crystal; space group; system; functional; result
ZrNb2N3; Immm; +2.4% biaxial strain in the (100) plane, other dimensions held; GGA-PBE; "nearest-neighbor distance averaged over all atoms 2.237 Å; shortest N nearest-neighbour distance 2.222 Å; longest N bond length in the first coordination shell 2.347 Å"
Sc2Se2Te; R3m; -1.5% biaxial strain in the (0001) plane, other dimensions held; PBE+D3(BJ); "nearest-neighbor distance averaged over all atoms 2.713 Å; shortest Te nearest-neighbour distance 2.792 Å; longest Te bond length in the first coordination shell 2.792 Å"
Mg₂Na₂CS; P4mm, no. 99; +1.5% biaxial strain in the (001) plane, other dimensions held; GGA-PBEsol; "nearest-neighbor distance averaged over all atoms 2.461 Å; shortest Na nearest-neighbour distance 2.663 Å; longest Na bond length in the first coordination shell 3.258 Å"
BaSiN₂; P6̄m2, no. 187; on the lattice of PbSiN2; rev-vdW-DF2; "nearest-neighbor distance averaged over all atoms 2.049 Å; average of the 3 shortest interatomic distances from the Ba site 2.049 Å"